compound  case  theory  remark  result
gas-phase reaction Si(iPr)(NMe2)3 → SiH(NMe2)3 + propene  -  ωB97M-V//PBE0-D3(BJ)  not checked against measurements  ΔH_298K for the reaction 116.3 kJ mol⁻¹; Gibbs energy change on reaction at 298 K and 1 bar 60 kJ mol⁻¹; Gibbs energy change on reaction at 500 K and 1 bar 22 kJ mol⁻¹; Gibbs energy change on reaction at 700 K and 1 bar -16 kJ mol⁻¹
gaseous Sn(SH)4⁺  doublet, cation of: tetrakis(sulfanyl)tin  ωB97X-D3(BJ)  -  shortest centre–ligand Sn–S bond distance 2.325 Å; maximum Sn–S distance (central atom to ligand) 2.436 Å; smallest ∠(S–Sn–S) 72 deg; largest S–Sn–S bond angle 124 deg
aqueous conversion of [CoF4(H2O)2]⁻ (octahedral, singlet) to [CoF4(H2O)2]⁻ (octahedral, quintet)  -  LC-ωPBE-D3(BJ)/SMD//B3LYP-D4 with no outer waters  not checked against measurements  standard Gibbs energy change at 25 °C -22.7 kJ mol⁻¹
AlMe2(OiPr) adsorbed on α-cristobalite SiO2(101) with 4.9 Si-CH3 per nm²  coverage 0.61 per nm², intact  r2SCAN+rVV10  -  substrate deformation energy E_def,sub 0.02 eV; ΔE_def of the adsorbate 0.03 eV; interaction energy of the strained adsorbate and surface in the distortion/interaction analysis -0.55 eV; nonlocal dispersion contribution to the adsorption energy -0.32 eV
α-beryllia  H at an interstitial site paired with H at an interstitial site (H_i–H_i), charge 0  r²SCAN  such values missed their lab check  oxygen 1s initial-state chemical shift in binding energy, referenced to the perfect lattice and averaged over the 3 atoms in the lower-valued of 2 distinct sets lying 2.0 Å from the centre of the defect -0.16 eV; mean O 1s BE shift vs. defect-free bulk in the initial-state approximation (3 atoms 2.0 Å from the defect centre, higher-valued of 2 groups at this distance) 0.04 eV
H_i in the Ru(0001)/a-SiO2/Ru(0001) stack with 1.1 excess O per nm²  3.2 Å inside the electrode from interface 2, 10.5×10¹³ per cm²  GGA-PBEsol  one site in one model  Bader charge on H -0.19 e
freestanding HfO2 membrane with (110) faces and 8 cation layers, derived from the cubic Fm-3m polymorph  bare  HSE06 on r2SCAN+rVV10 geometries  not checked against measurements; the film left that phase as it relaxed, and what it became depends on the search; the k-mesh can miss a band edge  two-surface average ionization energy (IE) 6.25 eV; Eea averaged over the two sides 1.26 eV; calculated E_gap (counting any surface states) 4.99 eV
amorphous Ga2O3  O atom (bonded to 3 Ga; 2.66 Å from the defect) (the higher in coupling of 2 such) at an O vacancy holding one H (charge +1; as H on metal; the missing O was bonded to 3 Ga; nearest metals Ga at 1.7 Å, Ga at 1.9 Å, Ga at 2.5 Å, Ga at 3.1 Å and Ga at 3.5 Å)  r²SCAN  such values missed their lab check; a learned potential made the glass  ¹⁷O quadrupolar coupling constant C_Q 4.68 MHz; ηQ 0.52